DFT (r2SCAN) gives Ga3AlP2As2(11-20) (R3m, no. 160) (slab thickness = 7.9 Å) an ionization energy of 5.51 eV.
Stillinger-Weber (force field) predicts that Hg3ZnSe2Te2(0 1 0) (Cm, no. 8) (slab thickness = 10.9 Å) has a surface energy of 0.52 J/m².
PBE+D3(BJ) gives Ge_P in wurtzite gallium monophosphide (1 in every 18 substituted) (remark: doubtful) a net spin moment of the cell of 0.176 μB and a largest spin moment on one atom of 0.013 μB.
DFT-PBEsol predicts that Cd2MgZn7Te10 (Pm, no. 6) has a mean distance from Zn to its 4 nearest neighbours of 2.649 Å and a mean distance from Mg to its 4 nearest neighbours of 2.754 Å.
optB86b-vdW predicts that S_Mo^{×} in ZrMoS4 (P-6m2, no. 187) (supercell size: 54 atoms) has a density of states within about 0.4 eV of the Fermi level of 0.331 states/eV per atom.
DFT-PBE gives a 2D form of InSb3Se4TeS (remark: doubtful) an electron affinity of 4.67 eV.
rev-vdW-DF2 gives a sheet of r-BN (R3m) (3 layers) a hole mass (harmonic mean over directions) of 1.079 m_e.
PET-OMAD-S (machine-learned potential) gives CsRbSnI6 (F-43m, no. 216) a formation energy of -1.05 eV per atom.
hybrid DFT (HSE06) gives InGaAlAs3 (Imm2, no. 44) a calculated band gap of 1.07 eV.
revTPSS gives Zr3TaC4 (Pm-3m, no. 221) (remark: doubtful: it includes the strain energy of another functional's geometry) an energy of mixing from TaC and ZrC in the Fm-3m structure of -10.69 meV/atom.
DFT-PBE predicts that Cu_Fe in elemental iron (I4/mmm, no. 139) (1 in every 32 substituted) has a density of states within about 0.4 eV of the Fermi level of 1.296 states/eV per atom, a spin polarisation near the Fermi level of 1.22 %, a net spin moment of the cell of 2.452 μB and a largest spin moment on one atom of 1.826 μB.
DFT (LDA) gives CsRbPdCl6 (F-43m, no. 216) an electron effective mass of 0.56 electron masses.
DFT-PBE predicts that GaAl4P5(1 0 0) (I-4, no. 82) (slab thickness = 8.7 Å) has an electron affinity of 4.84 eV.
r2SCAN+rVV10 predicts that In_Sc^{×} (site 1 of 2) in Sc4In3N7 (C2/m, no. 12) (supercell size: 28 atoms, reference: pure elements) (remark: doubtful: it includes the strain energy of another functional's geometry) has a formation energy of 4.47 eV.
DFT (LDA) gives a 2D form of Pt2SSe3 (Pm, no. 6) (2 monolayers) (remark: doubtful) an ionization energy of 5.09 eV.
PET-OMat-S (machine-learned potential) predicts that LiSrSbS3 (P21/c, no. 14) has a formation energy of -1.19 eV per atom.